Crystal & System & Method & Remark & Result \\
\hline
anatase-phase TiO2 in which 2 La and 1 W replace Ti atoms in a cell of 16 formula units & lowest-energy configuration found, zero stress, space group P1, axes of the ideal anatase cell with a ≤ b & PBEsol & not checked against measurements; includes local shifts around the defects & average polar displacement of Ti along a 0.003 angstrom; average polar shift of Ti in the b direction 0.013 angstrom; avg. Ti polar shift ∥ c 0.009 angstrom \\
TiO2 in the rutile structure with Ti partially replaced by Ga and Mo (2 and 1, respectively, in 16 formula units) & lowest-energy supercell configuration found, free of stress, orthorhombic Fmm2, axes of the undistorted rutile cell, a ≤ b & LDA & not checked against measurements; functionals disagree on whether it's polar; undoped rutile TiO2 comes out much too soft; includes local shifts around the defects & average polar displacement of Ti along a 0.000 angstrom; average polar shift of Ti in the b direction 0.000 angstrom; avg. Ti polar shift ∥ c 0.010 angstrom \\
TiO2 in the anatase structure with 1 interstitial B accompanying 3 B-for-Ti substitution per 12 formula units & lowest-energy configuration found, zero stress, space group P1, axes of the ideal anatase cell with a ≤ b & PBEsol & not checked against measurements; includes local shifts around the defects & average polar displacement of Ti along a 0.133 angstrom; average polar shift of Ti in the b direction 0.013 angstrom; avg. Ti polar shift ∥ c 0.071 angstrom; ionic polarization P_ion (nominal charges) 22.3 μC/cm² \\
(001)-stacked superlattice of perovskite-structured SrTiO3 and CaTiO3 & 3 then 1 cation planes, unstressed, s.g. Pmc2₁, a ≤ b in pseudocubic axes & PBEsol & not checked against measurements; omits the quantum motion that keeps real SrTiO3 non-polar & average polar displacement of Ti along a 0.037 angstrom; average polar shift of Ti in the b direction 0.037 angstrom; avg. Ti polar shift ∥ c 0.000 angstrom \\
perovskite PbTiO3 with 2 Zr for Ti in 8 formula units & one quasi-random cell, stress-free, space group P4mm, pseudocubic axes a ≤ b ≤ c & PBEsol & not checked against measurements; functionals give different forms of the perovskite cell; includes local shifts around the defects & average polar displacement of Ti along a 0.000 angstrom; average polar shift of Ti in the b direction 0.000 angstrom; avg. Ti polar shift ∥ c 0.375 angstrom \\
Pb-substituted perovskite CaTiO3 (1 Pb on Ca sites per 8 formula units) & zero-stress geometry, space group Pm, pseudocubic axes labelled so that a ≤ b ≤ c & r²SCAN+rVV10 & not checked against measurements; the perovskite cell's tilts and polarity may come from its cation order; includes local shifts around the defects & average polar displacement of Ti along a 0.000 angstrom; average polar shift of Ti in the b direction 0.044 angstrom; avg. Ti polar shift ∥ c 0.048 angstrom \\
8-formula-unit BaTiO3 perovskite supercell with 4 Nd substituted for Ba and 4 Al for Ti & single SQS, fully relaxed, space group Cc, pseudocubic a ≤ b ≤ c & r²SCAN+rVV10 & not checked against measurements; includes local shifts around the defects & average polar displacement of Ti along a 0.001 angstrom; average polar shift of Ti in the b direction 0.001 angstrom; avg. Ti polar shift ∥ c 0.005 angstrom; ionic polarization P_ion (nominal charges) 0.9 μC/cm² \\
8-formula-unit BaTiO3 perovskite supercell with 2 Nd substituted for Ba and 2 Al for Ti & single SQS, zero stress, space group Cm, pseudocubic a ≤ b ≤ c & PBEsol & not checked against measurements; includes local shifts around the defects & average polar displacement of Ti along a 0.019 angstrom; average polar shift of Ti in the b direction 0.050 angstrom; avg. Ti polar shift ∥ c 0.050 angstrom \\
rutile TiO2 with 1 Y for Ti and 1 interstitial Li in 16 formula units & lowest arrangement found, stress-free, space group P1, the ideal rutile cell's axes a ≤ b & PBEsol & not checked against measurements; the rutile cell can't hold a distortion that may lower it; undoped rutile TiO2 comes out much too soft; includes local shifts around the defects & average polar displacement of Ti along a 0.014 angstrom; average polar shift of Ti in the b direction 0.022 angstrom; avg. Ti polar shift ∥ c 0.010 angstrom; ionic polarization P_ion (nominal charges) 5.2 μC/cm² \\
perovskite CaTiO3 with 1 Sc substituting for Ti and 1 H interstitial per 8 formula units & most stable configuration found, fully relaxed, P1 symmetry, pseudocubic a ≤ b ≤ c & r²SCAN+rVV10 & not checked against measurements; includes local shifts around the defects & average polar displacement of Ti along a 0.016 angstrom; average polar shift of Ti in the b direction 0.001 angstrom; avg. Ti polar shift ∥ c 0.075 angstrom \\
perovskite BaTiO3 with 1 Bi for Ba and 1 Li for Ba in 8 formula units & lowest arrangement found, stress-free, space group P4mm, pseudocubic axes a ≤ b ≤ c & PBEsol & not checked against measurements; includes local shifts around the defects & average polar displacement of Ti along a 0.000 angstrom; average polar shift of Ti in the b direction 0.000 angstrom; avg. Ti polar shift ∥ c 0.239 angstrom \\
perovskite PbTiO3 & (110) film at +2% biaxial strain, space group P1, pseudocubic axes a ≤ b & r²SCAN+rVV10 & not checked against measurements & average polar displacement of Ti along a 0.035 angstrom; average polar shift of Ti in the b direction 0.303 angstrom; avg. Ti polar shift ∥ c 0.151 angstrom \\
Ruddlesden-Popper Ca5Ti4O13 & stress-free, space group Cmc21, the ideal Ruddlesden-Popper cell's axes a ≤ b & r²SCAN+rVV10 & not checked against measurements & average polar displacement of Ti along a 0.019 angstrom; average polar shift of Ti in the b direction 0.019 angstrom; avg. Ti polar shift ∥ c 0.000 angstrom \\
anatase-phase TiO2 in which 1 Bi and 1 Ta replace Ti atoms in a cell of 16 formula units & lowest-energy configuration found, zero stress, space group P1, axes of the ideal anatase cell with a ≤ b & r²SCAN+rVV10 & not checked against measurements; includes local shifts around the defects & average polar displacement of Ti along a 0.007 angstrom; average polar shift of Ti in the b direction 0.008 angstrom; avg. Ti polar shift ∥ c 0.028 angstrom \\
Pb-doped Sr4Ti3O10 (Ruddlesden-Popper phase, 2 Sr replaced per 2 formula units) & lowest-energy arrangement found, stress-free, space group P1, axes of the ideal Ruddlesden-Popper cell with a ≤ b & PBEsol & not checked against measurements; functionals disagree on whether it's polar; includes local shifts around the defects & average polar displacement of Ti along a 0.000 angstrom; average polar shift of Ti in the b direction 0.011 angstrom; avg. Ti polar shift ∥ c 0.000 angstrom \\
TiO2 in the rutile structure with Ti partially replaced by Sc and V (1 and 1, respectively, in 16 formula units) & space group Cm, lowest-energy configuration sampled, fully relaxed at zero pressure, a ≤ b in the parent rutile frame & LDA & not checked against measurements; undoped rutile TiO2 comes out much too soft; includes local shifts around the defects & average polar displacement of Ti along a 0.011 angstrom; average polar shift of Ti in the b direction 0.011 angstrom; avg. Ti polar shift ∥ c 0.014 angstrom \\
a (001) superlattice of perovskite SrTiO3 and SrHfO3 & 1 and 3 cation planes in turn, stress-free, space group Pc, pseudocubic axes a ≤ b & LDA & not checked against measurements; omits the quantum motion that keeps real SrTiO3 non-polar & average polar displacement of Ti along a 0.141 angstrom; average polar shift of Ti in the b direction 0.141 angstrom; avg. Ti polar shift ∥ c 0.004 angstrom \\
V-doped anatase TiO2 (4 V on Ti sites and 1 Ti vacancy per 16 formula units) & lowest-energy configuration found, zero stress, space group C2, axes of the ideal anatase cell with a ≤ b & r²SCAN+rVV10 & not checked against measurements; includes local shifts around the defects & average polar displacement of Ti along a 0.008 angstrom; average polar shift of Ti in the b direction 0.008 angstrom; avg. Ti polar shift ∥ c 0.000 angstrom \\
a (110) superlattice of perovskite BaTiO3 and BaSnO3 & 2 and 2 cation planes in turn, stress-free, space group Pma2, pseudocubic axes a ≤ b & r²SCAN+rVV10 & not checked against measurements & average polar displacement of Ti along a 0.000 angstrom; average polar shift of Ti in the b direction 0.000 angstrom; avg. Ti polar shift ∥ c 0.166 angstrom \\
potassium- and Ta-codoped perovskite BaTiO3 (1 K for Ba, 1 Ta for Ti, 8 f.u.) & single SQS, zero stress, space group Cm, pseudocubic a ≤ b ≤ c & r²SCAN+rVV10 & not checked against measurements; includes local shifts around the defects & average polar displacement of Ti along a 0.097 angstrom; average polar shift of Ti in the b direction 0.097 angstrom; avg. Ti polar shift ∥ c 0.109 angstrom \\